With r2SCAN+rVV10, we obtain for brunogeierite (GeFe2O4) (moments aligned ferromagnetically) a net magnetization of 1.1 μB/atom.